W2MoS5Te (space group P3m1)
functional: r2SCAN+D3(BJ)
formation energy per atom: -0.82 eV atom⁻¹